| Formula | Space group | Functional | Formation energy from the elements [eV/atom] |
|---|---|---|---|
| monoclinic Fe2 O6 Sb1 | C2/m | DFT (r2SCAN) | -1.43 |
| Hg2Nb2O7 pyrochlore | - | DFT (r2SCAN) | -2.00 |
| orthorhombic Nb1 O4 V1 | P212121 | HSE06+D3 | -2.69 |
| hexagonal K1 La1 O2 | P63/mmc | DFT (PBE) | -2.62 |
| orthorhombic Br1 Cs1 F4 Tl4 | Cmmm | r2SCAN+rVV10 | -1.89 |
| monoclinic NaFeF4 (sodium tetrafluoroferrate) | C2/c | r2SCAN+U | -2.76 |
| tetragonal B2 Hf1 Ir6 Sc1 | P4/mmm | DFT (r2SCAN) | -0.69 |
| monoclinic Cu1 Hf4 Si4 | C2/m | DFT (PBE) | -0.75 |